formula & case & functional & remark & segregation energy from substitutional solution in bulk rhodium (negative when the solute is bound) [eV] \\
\hline
Rh (fcc) sigma-3 (111)[11̄0] symmetric tilt grain boundary containing Si & substitutional at a Rh site 2.2 Å from the GB plane, one solute per 0.75 nm² & r2SCAN & this method missed its lab check & -0.07 \\